Calculated properties

intermetallic Cd$_2$LaRh (space group Cmcm, orthorhombic) was studied in PET-MAD-S 1.6 (machine-learned potential), where its polycrystalline shear modulus in the Voigt-Reuss-Hill approximation equals 27.91 GPa, its VRH Young's modulus equals 73.25 GPa, its VRH Poisson's ratio equals 0.312, its aggregate compressional wave velocity V$_P$ equals 3.449 km/s, its isotropic aggregate V$_S$ equals 1.801 km/s and its Debye characteristic temperature from elastic data equals 212.4 K.
ZrNbO4 (space group R-3m) (+2% uniaxial strain along [0001]) was studied in r2SCAN, where its N(E) within ~0.2 eV of E$_F$ equals 1.054 states/eV per atom, its elastic strain energy equals 1.439 meV per atom and its uniaxial stress (tension positive) equals 2.593 GPa.
MoAgPt (space group Cmmm) was studied in PBEsol, where its N(E) within ~0.2 eV of E$_F$ equals 0.752 states/eV per atom, its polycrystalline shear modulus in the Voigt-Reuss-Hill approximation equals 83.34 GPa, its VRH Young's modulus equals 221.4 GPa, its VRH Poisson's ratio equals 0.328, its aggregate compressional wave velocity V$_P$ equals 4.776 km/s and its isotropic aggregate V$_S$ equals 2.416 km/s.
Mg4HgO5 (space group C2/m) was studied in PBEsol, where its ΔE$_f$ equals -2.2 eV atom⁻¹.